Task: estimate the rev-vdW-DF2 result for O₂* → 2 O* on Al/Sc-terminated Al₃Sc(111) (remark: it probably has a faster way to split).
Answer: oxygen–oxygen distance in the transition structure (bond being broken) 1.60 Å, abs(ν_imag) at the TS, rigid slab 287 1/cm, net atomic Bader charges summed over the adsorbate in the transition state -1.73 e and ZPE correction to the forward barrier -0.02 eV